BiHfSbO$_6$ (P$\bar{3}$1c) was studied in r2SCAN, where its vibrational frequency with the highest IR intensity equals 384 cm^-1, its I$_{IR}$ of the strongest band equals 2737 km/mol, its total infrared intensity equals 9879 km/mol and its ω$_{LO}$,max equals 674 cm^-1.
Ag2MnF6 (C2/m) was studied in r²SCAN+U and HSE06, where its vibrational frequency with the highest IR intensity equals 583 cm^-1, its I$_{IR}$ of the strongest band equals 733 km/mol, its total infrared intensity equals 2391 km/mol and its ω$_{LO}$,max equals 663 cm^-1.
Within r²SCAN+U and HSE06, Ca$_2$CrVO$_7$ (Cm) is found to have a vibrational frequency with the highest IR intensity of 761 cm^-1, an I$_{IR}$ of the strongest band of 2768 km/mol, a total infrared intensity of 10765 km/mol and an ω$_{LO}$,max of 991 cm^-1.
Ca$_2$Ga$_2$O$_5$ (Ima2) was studied in r2SCAN, where its vibrational frequency with the highest IR intensity equals 325 cm^-1, its I$_{IR}$ of the strongest band equals 969 km/mol, its total infrared intensity equals 6070 km/mol and its ω$_{LO}$,max equals 757 cm^-1.
nickel(II) pyrophosphate (C2/m) was studied in r²SCAN+U and HSE06, where its vibrational frequency with the highest IR intensity equals 1060 cm^-1, its I$_{IR}$ of the strongest band equals 2242 km/mol, its total infrared intensity equals 8817 km/mol and its ω$_{LO}$,max equals 1261 cm^-1.
Within r²SCAN and HSE06, AlRuF$_6$ (R$\bar{3}$) is found to have a vibrational frequency with the highest IR intensity of 579 cm^-1, an I$_{IR}$ of the strongest band of 1433 km/mol, a total infrared intensity of 3108 km/mol and an ω$_{LO}$,max of 745 cm^-1.
Ga2SnO4 (Ama2) was studied in r2SCAN, where its vibrational frequency with the highest IR intensity equals 484 cm^-1, its I$_{IR}$ of the strongest band equals 930 km/mol, its total infrared intensity equals 4653 km/mol and its ω$_{LO}$,max equals 825 cm^-1.
Within r2SCAN, BaCaTi$_2$N$_4$ (P4mm) is found to have a vibrational frequency with the highest IR intensity of 411 cm^-1, an I$_{IR}$ of the strongest band of 10075 km/mol, a total infrared intensity of 15353 km/mol and an ω$_{LO}$,max of 862 cm^-1.
Within r²SCAN+rVV10 and r²SCAN, AlPSe$_4$ (P$\bar{4}$2c) is found to have a vibrational frequency with the highest IR intensity of 364 cm^-1, an I$_{IR}$ of the strongest band of 1144 km/mol, a total infrared intensity of 1497 km/mol and an ω$_{LO}$,max of 480 cm^-1.
MgGa$_2$TeO$_6$ (C2/c) was studied in r2SCAN, where its vibrational frequency with the highest IR intensity equals 385 cm^-1, its I$_{IR}$ of the strongest band equals 1237 km/mol, its total infrared intensity equals 7709 km/mol and its ω$_{LO}$,max equals 792 cm^-1.
Tl$_2$Ti(IO$_3$)$_6$ (R$\bar{3}$) was studied in r2SCAN, where its vibrational frequency with the highest IR intensity equals 619 cm^-1, its I$_{IR}$ of the strongest band equals 10538 km/mol, its total infrared intensity equals 27192 km/mol and its ω$_{LO}$,max equals 822 cm^-1.
Y$_3$CuO$_6$ (P$\bar{1}$) was studied in r2SCAN, where its vibrational frequency with the highest IR intensity equals 337 cm^-1, its I$_{IR}$ of the strongest band equals 1589 km/mol, its total infrared intensity equals 7587 km/mol and its ω$_{LO}$,max equals 674 cm^-1.
Within r²SCAN+rVV10 and r²SCAN, C$_2$H$_5$CdN$_3$O$_5$S (P$\bar{1}$) is found to have a vibrational frequency with the highest IR intensity of 2935 cm^-1, an I$_{IR}$ of the strongest band of 2958 km/mol, a total infrared intensity of 10615 km/mol and an ω$_{LO}$,max of 3505 cm^-1.
lanthanum oxynitrate (Pcca) was studied in r²SCAN+rVV10 and r²SCAN, where its vibrational frequency with the highest IR intensity equals 1564 cm^-1, its I$_{IR}$ of the strongest band equals 1145 km/mol, its total infrared intensity equals 4463 km/mol and its ω$_{LO}$,max equals 1635 cm^-1.
Within r²SCAN+rVV10 and r²SCAN, Ca4P2Te (I-42d) is found to have a vibrational frequency with the highest IR intensity of 264 cm^-1, an I$_{IR}$ of the strongest band of 1108 km/mol, a total infrared intensity of 3706 km/mol and an ω$_{LO}$,max of 337 cm^-1.
Within r2SCAN, RhAsS (P213) is found to have a vibrational frequency with the highest IR intensity of 275 cm^-1, an I$_{IR}$ of the strongest band of 305 km/mol, a total infrared intensity of 631 km/mol and an ω$_{LO}$,max of 384 cm^-1.
MgCoO$_2$ (P2$_1$/m) was studied in r²SCAN+U and HSE06, where its vibrational frequency with the highest IR intensity equals 393 cm^-1, its I$_{IR}$ of the strongest band equals 548 km/mol, its total infrared intensity equals 2392 km/mol and its ω$_{LO}$,max equals 671 cm^-1.
Within r2SCAN, Tl2SiF6 (Fm-3m) is found to have a vibrational frequency with the highest IR intensity of 713 cm^-1, an I$_{IR}$ of the strongest band of 1585 km/mol, a total infrared intensity of 2396 km/mol and an ω$_{LO}$,max of 764 cm^-1.
RbCaF3 (Pm-3m) was studied in r2SCAN, where its vibrational frequency with the highest IR intensity equals 417 cm^-1, its I$_{IR}$ of the strongest band equals 686 km/mol, its total infrared intensity equals 1136 km/mol and its ω$_{LO}$,max equals 501 cm^-1.
Within r2SCAN, BaRh$_2$(P$_2$O$_7$)$_2$ (P$\bar{1}$) is found to have a vibrational frequency with the highest IR intensity of 979 cm^-1, an I$_{IR}$ of the strongest band of 2922 km/mol, a total infrared intensity of 17892 km/mol and an ω$_{LO}$,max of 1267 cm^-1.
Within r²SCAN+rVV10 and HSE06, C5H4MnN2O5 (P21) is found to have a vibrational frequency with the highest IR intensity of 3245 cm^-1, an I$_{IR}$ of the strongest band of 1801 km/mol, a total infrared intensity of 12178 km/mol and an ω$_{LO}$,max of 3509 cm^-1.
Within r²SCAN+rVV10 and r²SCAN, MgSnAsP (Cc) is found to have a vibrational frequency with the highest IR intensity of 324 cm^-1, an I$_{IR}$ of the strongest band of 304 km/mol, a total infrared intensity of 1314 km/mol and an ω$_{LO}$,max of 375 cm^-1.
Mg3VO4 (P2/c) was studied in r²SCAN+U and HSE06, where its vibrational frequency with the highest IR intensity equals 411 cm^-1, its I$_{IR}$ of the strongest band equals 1067 km/mol, its total infrared intensity equals 4654 km/mol and its ω$_{LO}$,max equals 705 cm^-1.
MgHgS$_2$ (P3m1) was studied in r2SCAN, where its vibrational frequency with the highest IR intensity equals 197 cm^-1, its I$_{IR}$ of the strongest band equals 475 km/mol, its total infrared intensity equals 1510 km/mol and its ω$_{LO}$,max equals 378 cm^-1.
Within r²SCAN+rVV10 and r²SCAN, Ag$_3$TaTe$_4$ (P$\bar{4}$3m) is found to have a vibrational frequency with the highest IR intensity of 199 cm^-1, an I$_{IR}$ of the strongest band of 98.7 km/mol, a total infrared intensity of 130 km/mol and an ω$_{LO}$,max of 201 cm^-1.
magnesium indium telluride (I$\bar{4}$) was studied in r²SCAN+rVV10 and r²SCAN, where its vibrational frequency with the highest IR intensity equals 236 cm^-1, its I$_{IR}$ of the strongest band equals 425 km/mol, its total infrared intensity equals 1208 km/mol and its ω$_{LO}$,max equals 272 cm^-1.
C7H6N4Zn (C2/c) was studied in r²SCAN+rVV10 and r²SCAN, where its vibrational frequency with the highest IR intensity equals 1092 cm^-1, its I$_{IR}$ of the strongest band equals 148 km/mol, its total infrared intensity equals 1245 km/mol and its ω$_{LO}$,max equals 3212 cm^-1.
Within r²SCAN+U and HSE06, Sr$_6$Ni$_5$O$_{15}$ (R32) is found to have a vibrational frequency with the highest IR intensity of 569 cm^-1, an I$_{IR}$ of the strongest band of 2362 km/mol, a total infrared intensity of 14503 km/mol and an ω$_{LO}$,max of 697 cm^-1.
Ba$_3$CaSb$_2$O$_9$ (C2/c) was studied in r2SCAN, where its vibrational frequency with the highest IR intensity equals 317 cm^-1, its I$_{IR}$ of the strongest band equals 1235 km/mol, its total infrared intensity equals 9518 km/mol and its ω$_{LO}$,max equals 759 cm^-1.
Within r²SCAN and HSE06, SrAgF$_4$ (C2/m) is found to have a vibrational frequency with the highest IR intensity of 373 cm^-1, an I$_{IR}$ of the strongest band of 308 km/mol, a total infrared intensity of 1244 km/mol and an ω$_{LO}$,max of 484 cm^-1.
PrCuSe$_2$ (P2$_1$/c) was studied in r2SCAN, where its vibrational frequency with the highest IR intensity equals 161 cm^-1, its I$_{IR}$ of the strongest band equals 126 km/mol, its total infrared intensity equals 951 km/mol and its ω$_{LO}$,max equals 214 cm^-1.
BaAg$_2$GeSe$_2$S$_2$ (C2) was studied in r²SCAN+rVV10 and r²SCAN, where its vibrational frequency with the highest IR intensity equals 379 cm^-1, its I$_{IR}$ of the strongest band equals 353 km/mol, its total infrared intensity equals 1602 km/mol and its ω$_{LO}$,max equals 398 cm^-1.